First-principles data

Q: What does r2SCAN with HSE06's shift give for melt-quenched amorphous La₁₈.₅Zr₁₁.₅Hf₇O₅₉.₉N₃.₂ (remark: a learned potential made the glass)?
A: The calculated optical band gap (Tauc) is 4.20 eV and the refractive index (633 nm) is 2.137.

Q: What does r2SCAN with HSE06's shift give for melt-quenched amorphous antimony-selenium (45 at.% Sb and 55 at.% Se) (remark: a learned potential made the glass; this method failed a lab check: Tauc gap, between like materials)?
A: The calculated optical band gap (Tauc) is 1.12 eV.